A15 V3Ir [Pm-3n] | DFT (r2SCAN) | total magnetic moment per atom: 0.00 μB/atom
HfRhGa [Pnma] | r²SCAN+rVV10 | total magnetic moment per atom: 0.00 μB/atom
K2Cd2Ge2O7 [P-31m] | PBE0 | total magnetic moment per atom: 0.00 μB/atom
Ag2CdSiTeSe3 [Cm] | r²SCANh | total magnetic moment per atom: 0.00 μB/atom
AlNb3N4 [Pm-3m] | DFT (PBEsol) | total magnetic moment per atom: 0.00 μB/atom
TlV4O8 [Cm] | r²SCAN+U | total magnetic moment per atom: 0.38 μB/atom
La2Mn3IrSi4 [P-4m2] | DFT (r2SCAN) | total magnetic moment per atom: 0.36 μB/atom
CdSnF6 [R-3] | DFT (r2SCAN) | total magnetic moment per atom: 0.00 μB/atom